Simulation summary

Formula; Space group; Method; Result
Mo2O3; P6322; r²SCAN+U; "shear modulus 80 GPa; Young's modulus 209 GPa"
Pb2HfReO6(001) surface; C2/m; DFT (r2SCAN); surface energy 1.04 J/m2
YZrAsS5; P2_1; r²SCAN+rVV10; calculated band gap 1.83 eV
In4B; C2/m; DFT (r2SCAN); magnetic moment 0.00 μB/atom